Calculated properties

zincblende InP, complex of a phosphorus-on-indium antisite defect and a phosphorus-on-indium antisite defect, defect charge 0, C1 point symmetry; HSE06 at r²SCAN's lattice (remark: further local modes may be missing); mean distance from P to 2 P neighbours (for the defect's P with the shorter distance to its nearest P, 64-site cell, one k-point): 2.210 Å; mean distance from P to 3 P neighbours (for the defect's P with the longer distance to its nearest P, 64-site cell, one k-point): 2.278 Å